Computed values

r²SCAN run on BaNb3VO6 (P4mm) (remark: the magnetic order is undecided) finished: net moment = 0.00 μB per atom
r²SCAN run on Sm2IrO6 (I41/a) (remark: 4f levels left out) finished: calculated band gap = 0.46 eV
r2SCANh run on lanthanum silver oxide LaAgO2 (R-3m, #166) finished: calculated band gap = 2.84 eV
Boltzmann equation in PET-MAD, on a structure that the potential relaxed and DFT didn't run on H1 La1 P2 Si1 (Pca2_1, #29), temperature: 300 finished: share of the lattice thermal conductivity that is tunnelling between modes at 300 K by the Boltzmann equation in a learned potential = 1.66 %, share of the heat-carrying phonons' scattering that is by four-phonon collisions at 300 K by the Boltzmann equation in a learned potential = 5.3 %, free path beyond which half of the heat is carried at 300 K by the Boltzmann equation in a learned potential = 38.7 nm, lattice thermal conductivity along a at 300 K by the Boltzmann equation in a learned potential = 7.77 W/(m K), lattice thermal conductivity along b at 300 K by the Boltzmann equation in a learned potential = 3.95 W/(m K), lattice thermal conductivity along c at 300 K by the Boltzmann equation in a learned potential = 10.21 W/(m K)
GGA-PBEsol run on CaMgNi2H6 (Fm-3m) finished: resistivity at 300 K = 6.0 μΩ cm
Boltzmann equation in PET-MAD, on a structure that the potential relaxed and DFT didn't run on As4 Ga2 Hg1 Si1 (I-42m, #121), temperature: 300, grain: 50 finished: mean lattice thermal conductivity at 300 K by the Boltzmann equation in a learned potential = 8.74 W/(m K), lattice thermal conductivity in its best direction at 300 K by the Boltzmann equation in a learned potential = 9.25 W/(m K), lattice thermal conductivity in its worst direction at 300 K by the Boltzmann equation in a learned potential = 7.71 W/(m K), ratio of the best direction's lattice thermal conductivity to the worst's at 300 K by the Boltzmann equation in a learned potential = 1.20, mean lattice thermal conductivity with one isotope of each element at 300 K by the Boltzmann equation in a learned potential = 8.83 W/(m K), mean width of the phonons, as a share of their frequency, at 300 K by the Boltzmann equation in a learned potential = 0.89 %
r2SCAN+rVV10 run on La2ThO (P4/nmm) finished: energy of formation = -1.51 eV per atom
r2SCAN+DMFT at 600 K with no U on the anions run on strontium gadolinium titanium oxide SrGd3Ti4O12 (Pm, #6), double counting: following, bands: r2scan, kelvin: 600, wavelength: 5000 finished: paramagnet's gap in DMFT's optics = 0.0 eV, reflectance at 5000 nm by DMFT = 82 %, absorption coefficient at 5000 nm by DMFT = 18.3 per μm, weight of the conductivity under 0.5 eV by DMFT, as a share of the bands' = 58 %, solar absorptance of a flat surface by DMFT = 82 %, daylight transmittance of a metal's 10 nm film by DMFT = 89 %
r²SCAN run on intermetallic HfZrCu (Fmmm, #69), (111) face finished: surface energy = 1.82 J/m²
GGA-PBEsol run on calcium indium nitride Ca2InN (Cmcm, #63) finished: shear modulus = 34 GPa, Young's modulus = 82 GPa
HSE run on lutetium beryllium chromium oxide LuBeCrO4 (Pnma, #62) finished: calculated band gap = 4.29 eV
r²SCAN run on Ga1 Ge1 P1 (P3m1, #156), (11-21) face (remark: may be polar) finished: surface energy = 1.01 J/m²